DFT results

Formula; Space group; Case; Functional; Result
ZrGa2-type TiAl₂; -; (010) face, 6.0 Å thick; DFT (PBEsol); mean density of states in a window of roughly ±0.2 eV centred on EF 0.433 states/eV per atom
In2Ga2AsPSb2; Cm; -; PET-MAD-S 1.6 (machine-learned potential); "polycrystalline P-wave velocity 4.069 km s⁻¹; transverse sound velocity vt of the polycrystalline aggregate 2.250 km s⁻¹; θD from elastic constants 245.8 K"